Task: estimate the r²SCAN ΔSCF result for a hydroxyl's O at interstitial H (charge +1) in amorphous InGaZnO4 (remark: a learned potential made the glass; some sites aren't minima in HSE06; some sites include a lasting rearrangement of the glass).
Answer: scatter (1σ) of the core-level O 1s binding-energy shift (over 61 sites) 0.40 eV